Calculated properties

[DFT (LDA)] Cu1 In3 Ni1 (P3m1, trigonal), ε_[1-100] = -1%, uniaxial: N(E) within ~0.2 eV of EF = 0.235 states/eV per atom